{"compound": "P4/mmm TiAl(001) on Fm-3m CaSe(100)", "method": "r²SCAN+rVV10 with HSE06 band edges", "remark": "this method failed a lab check: a barrier's change between two metals on one substrate", "n-type SBH [eV]": 0.214, "p-type SBH [eV]": 2.63}
{"compound": "P-6m2 MoC(10-10)/C2/c MgGeO3(110) stack, fit 2", "method": "r²SCAN+rVV10 with HSE06 band edges", "remark": "this method failed a lab check: a barrier's change between two metals on one substrate", "n-type SBH [eV]": 0.340, "p-type SBH [eV]": 4.25}
{"compound": "monolayer GeSe on RuAl(110)", "method": "r²SCAN+rVV10 with HSE06 band edges", "remark": "the sheet didn't stay whole; this method failed a lab check: a barrier's change between two contacts, against spectra", "n-type SBH [eV]": 0.888, "p-type SBH [eV]": 0.983}
{"compound": "P6/mmm MgB2(10-11)/R3m RbIO3(11-20) stack", "method": "r²SCAN+rVV10 with HSE06 band edges", "remark": "this method failed a lab check: a barrier's change between two metals on one substrate", "n-type SBH [eV]": 2.08, "p-type SBH [eV]": 1.51}
{"compound": "monolayer α-In2Se3 (tetrahedral In down) in contact with Nb2CS2", "method": "r²SCAN+rVV10 with HSE06 band edges", "remark": "this method failed a lab check: a barrier's change between two contacts, against spectra", "n-type SBH [eV]": 1.31, "p-type SBH [eV]": 0.224}
{"compound": "monolayer PtSe2 on TaSe2", "method": "r²SCAN+rVV10 with HSE06 band edges", "remark": "this method failed a lab check: a barrier's change between two contacts, against spectra", "n-type SBH [eV]": 1.26, "p-type SBH [eV]": 0.482}
{"compound": "P6_3/mmc V2GaC(0001)/F-43m BeS(110) stack", "method": "r²SCAN+rVV10 with HSE06 band edges", "remark": "this method failed a lab check: a barrier's change between two metals on one substrate", "n-type SBH [eV]": 1.19, "p-type SBH [eV]": 2.89}
{"compound": "monolayer InSe on Cu3Au(111)", "method": "r²SCAN+rVV10 with HSE06 band edges", "remark": "this method failed a lab check: a barrier's change between two contacts, against spectra", "n-type SBH [eV]": 0.288, "p-type SBH [eV]": 2.12}
{"compound": "TiN/CdSe(000-1) Schottky junction", "method": "r²SCAN with HSE06 band edges", "remark": "this method failed a lab check: a barrier's change between two contacts on one III–V crystal; this method failed a lab check: a barrier's change between two nitrides or other such compounds on Si or Ge", "n-type SBH [eV]": 0.663, "p-type SBH [eV]": 0.752}
{"compound": "Fm-3m Ag(100)/Fm-3m LaP(100) stack", "method": "r²SCAN+rVV10 with HSE06 band edges", "remark": "this method failed a lab check: a barrier's change between two metals on one substrate", "n-type SBH [eV]": -0.419, "p-type SBH [eV]": 0.493}
{"compound": "Er3Si5/ZnTe(110) Schottky junction", "method": "r²SCAN with HSE06 band edges", "remark": "this method failed a lab check: a barrier's change between two contacts on one III–V crystal; this method failed a lab check: a barrier's change between two nitrides or other such compounds on Si or Ge; 4f levels left out", "n-type SBH [eV]": 0.789, "p-type SBH [eV]": 1.17}
{"compound": "R-3m Bi4Se3(0001)/I-42d CaGeN2(110) stack", "method": "r²SCAN+rVV10 with HSE06 band edges", "remark": "this method failed a lab check: a barrier's change between two metals on one substrate", "n-type SBH [eV]": 2.60, "p-type SBH [eV]": 1.41}